Calculated properties

| formula | space group | system | method | GGA-PBEsol atomic volume [Å³/atom] | E_f (PBEsol) [eV/atom] |
|---|---|---|---|---|---|
| ZrTa2B4 | Immm | compare: mixture | PBEsol | 10.64 | -0.943 |
| Sr2Rh12Si7 | P-6 | compare: mixture | PBEsol | 14.82 | -0.865 |